Task: estimate the r2SCAN with HSE06's shift result for melt-quenched amorphous Ag–Ge–S (15 at.% Ag, 19 at.% Ge and 66 at.% S) (remark: a learned potential made the glass).
Answer: refractive index at 1550 nm 2.365

Q: What does r2SCAN with HSE06's shift give for melt-quenched amorphous Hf<sub>0.66</sub>Al<sub>0.19</sub>Zr<sub>0.15</sub>O<sub>x</sub> (remark: a learned potential made the glass)?
A: The calculated Tauc gap is 5.45 eV and the refractive index at 633 nm is 2.032.

Task: estimate the r2SCAN+rVV10 result for amorphous As40Se60 (remark: a learned potential made the glass).
Answer: density 4.395 g/cm³, Young's modulus 15.1 GPa, mean coordination 2.40, mean bond length 2.427 Å and formation energy -0.0329 eV/atom

Task: estimate the r²SCAN result for melt-quenched amorphous Si<sub>0.58</sub>B<sub>0.3</sub>Ba<sub>0.06</sub>Ge<sub>0.06</sub>O<sub>x</sub> (remark: a learned potential made the glass).
Answer: static dielectric constant 4.63

Task: estimate the r2SCAN with HSE06's shift result for melt-quenched amorphous Si-B-O-N (cation ratio Si:B = 79:21, N/(N+O) = 0.43) (remark: a learned potential made the glass).
Answer: calculated Tauc gap 5.27 eV and refractive index at 633 nm 1.693

Q: What does r2SCAN with HSE06's shift give for melt-quenched amorphous silicon-boron-carbon-nitrogen (22 at.% Si, 15 at.% B, 50 at.% C and 13 at.% N, 3.073 g/cm3) (remark: a learned potential made the glass; this method failed a lab check: refractive index)?
A: The refractive index at 633 nm is 2.800.

Task: estimate the r2SCAN+rVV10 result for amorphous Si62Y22B16 oxide (remark: a learned potential made the glass).
Answer: density 2.941 g/cm³, Young's modulus 67.4 GPa, mean coordination of the cations 4.34, mean bond length 1.815 Å and formation energy -3.08 eV/atom

Q: What does r2SCAN+rVV10 give for melt-quenched amorphous Ge<sub>0.3</sub>Nb<sub>0.26</sub>Ta<sub>0.24</sub>Hf<sub>0.2</sub>O<sub>x</sub> (remark: a learned potential made the glass)?
A: The density is 5.829 g/cm³, the Young's modulus is 75.0 GPa, the mean coordination of the cations is 5.27, the mean bond length is 1.934 Å and the formation energy is -2.73 eV/atom.